[r2SCAN] HfZrSiGe [Pm, No. 6], (001) biaxial strain, ε = -1%: mean atomic volume = 17.6 A^3/atom
[r2SCAN] PbPdS2 [Imma, No. 74], 8 GPa: calculated band gap = 0.18 eV
[PBE+D3(BJ)] InGaSeTe [P-3m1], +1% biaxial strain in the (0001) plane: ΔE vs. the undeformed cell = 1.253 meV/atom, mean in-plane stress (negative in compression) = 0.719 GPa
[HSE06@PBE] AlAsS2Se2 [P-4, No. 81]: calculated smallest direct gap = 1.961 eV